First-principles data

When Ia3̄d Y₃Al₅O₁₂(110) on top of Pa3̄ ZnSe₂(110) is calculated with r2SCAN+rVV10 with HSE06 band edges, the valence-band edge of Y₃Al₅O₁₂ above that of ZnSe₂ is -2.99 eV and the conduction-band edge of Y₃Al₅O₁₂ above that of ZnSe₂ is 1.60 eV. When P63mc CdSe(10-10) on Pnma SrV2O6(100) is calculated with r2SCAN+rVV10 with HSE06 band edges, the valence-band edge of CdSe above that of SrV₂O₆ is 3.37 eV and the conduction-band edge of CdSe above that of SrV₂O₆ is 0.62 eV. We ran r2SCAN+rVV10 with HSE06 band edges on Fm3̄m SrO(100) on top of Pnma LaBO₃(101) and found that its valence-band edge of SrO above that of LaBO₃ is 1.08 eV and its conduction-band edge of SrO above that of LaBO₃ is -0.88 eV. When Fm-3m Ba2MgWO6(110) on F-43m InP(110) is calculated with r2SCAN+rVV10 with HSE06 band edges, the valence-band edge of Ba₂MgWO₆ above that of InP is -2.43 eV and the conduction-band edge of Ba₂MgWO₆ above that of InP is 0.48 eV.